Calculated properties

PBEsol run on CsAlSi (P-6m2) finished: formation enthalpy = -0.01 eV atom⁻¹
AM05 run on Heusler ScCu2Ga (Fm-3m) finished: electronic density of states near the Fermi level (within about 0.2 eV) = 0.342 states/eV per atom, ⟨vF⟩ = 6.105 10⁵ m/s